Calculated properties

pyrite-type RuS2 (No. 205) (r2SCAN-optimized structure) was studied in r2SCAN0, where its computed smallest valence-to-conduction band separation at the same k-point equals 2.95 eV. Experimentally, it has a smallest direct gap of 1.85 eV.